## Ba2 O4 V1 (space group I4/mmm, tetragonal), (001) facet, 6.6 Å film
r2SCAN results
average nearest-neighbor distance: 2.154 angstrom
z_max − z_min of the slab's atomic positions: 3.731 angstrom
minimum nearest-neighbour distance: 1.865 angstrom